Task: estimate the r2SCAN result for PbBiLaSnO6 [R3] (remark: doubtful: it includes the strain energy of another functional's geometry).
Answer: energy of mixing ΔE_mix (reference states: SnBi2PbO6 and SnLa2PbO6, both in space group R3) 15.21 meV per atom

Task: estimate the HSE12s result for Pd3Pt2Fe4 [C2/m].
Answer: calculated energy band gap 0.0 eV